Simulation summary

With r2SCAN+rVV10, we obtain for SrSn₂ (Cmcm) a density of 5.56 g/cm³, an energy above competing phases of 158 meV/atom, a cohesive energy of 3.43 eV/atom and a states at Fermi level of 0.54 per eV per atom.